{"formula": "GeSiC2", "sg": "P-6m2", "case": "at 4.5 GPa", "xc": "rev-vdW-DF2", "volume per atom [A^3/atom]": 13.4}
{"formula": "LuSbO₂", "sg": "C2/m", "xc": "optB86b-vdW", "calculated band gap Eg [eV]": 0.00}
{"formula": "Cs₂CaI₂Cl₂", "sg": "I4/mmm", "xc": "r²SCAN+D3(BJ)", "volume per atom [A^3/atom]": 45.9}
{"formula": "Mo2Nb2CN3", "sg": "Pmm2", "xc": "PET-OMat-S (machine-learned potential)", "formation energy [eV/atom]": -0.75}
{"formula": "rock-salt barium monoxide", "sg": "Fm3̄m", "experiment": "smallest direct gap 3.98 eV (NaCl type, single crystal, 2 K, direct gap at X point)", "xc": "GW (G₀W₀@LDA)", "calculated direct band gap [eV]": 3.382}
{"formula": "Mg₂ZnSTe₂", "sg": "Imm2", "xc": "HSE", "formation energy [eV/atom]": -0.97}
{"formula": "Cd₃HgTe₄", "sg": "R3m", "case": "at 2 GPa", "xc": "GGA-PBEsol", "volume per atom [A^3/atom]": 32.8}
{"formula": "Cs₂KRbCa₄Sb₄", "sg": "I4mm", "case": "-1.5% uniaxial strain along [100]", "xc": "GGA-PBEsol", "softest optical mode frequency at q = 0 (negative if unstable) [cm^-1]": 36.87, "mean high-frequency relative permittivity": 6.328, "static refractive index n(0) averaged over directions": 2.515}
{"formula": "MgPbSe2", "sg": "P-3m1", "xc": "PET-OMAD-S (machine-learned potential)", "C44 [GPa]": 35.07, "Hill-averaged Poisson ratio": 0.277, "polycrystalline longitudinal sound velocity [km s⁻¹]": 3.740, "polycrystalline transverse sound velocity [km s⁻¹]": 2.077, "Debye characteristic temperature from elastic data [K]": 237.3}
{"formula": "KRhSe2", "sg": "P-3m1", "xc": "HSEsol", "calculated band gap Eg [eV]": 1.77}
{"formula": "Ta₃MoSi₂C₂", "sg": "P3m1", "xc": "r²SCAN", "formation energy [eV/atom]": -0.48}
{"formula": "ThTeF2", "sg": "Pmmn", "case": "-2.4% uniaxial strain along [001], other dimensions held", "xc": "r²SCAN", "elastic strain energy [meV atom⁻¹]": 4.852, "stress along the uniaxial loading direction (positive for tension) [GPa]": -3.382}
{"formula": "RhTeS2", "sg": "C2/m", "case": "+2.4% biaxial strain in the (001) plane, other dimensions held", "xc": "GGA-PBEsol", "density of states within about 0.2 eV of the Fermi energy [states/eV per atom]": 0.335, "Fermi velocity averaged over the Fermi surface [10⁵ m/s]": 5.594, "elastic strain energy [meV atom⁻¹]": 14.74, "average in-plane stress (tensile positive) [GPa]": 4.533}
{"formula": "HfTi₂Fe", "sg": "Immm", "xc": "GGA-PBEsol", "polycrystalline transverse sound velocity [km s⁻¹]": 2.753, "Debye characteristic temperature from elastic data [K]": 365.9}
{"formula": "Zn₂CdHgS₃Se", "sg": "Amm2", "case": "+2.25% biaxial strain in the (100) plane", "xc": "PET-OMat-S (machine-learned potential)", "remark": "without LO-TO splitting", "top zone-centre optical mode [cm^-1]": 269}
{"formula": "NaInSe₂", "sg": "P3̄m1", "case": "-3% biaxial strain in the (0001) plane, other dimensions held", "xc": "HISS", "calculated direct band gap [eV]": 2.690}